Simulation summary

Y2BeTe4 in Pnma was studied in r²SCAN+rVV10, where its E_f equals -1.28 eV/atom. Within DFT-r2SCAN, ErNi4Ir in P6/mmm is found to have an E_f of -0.32 eV/atom.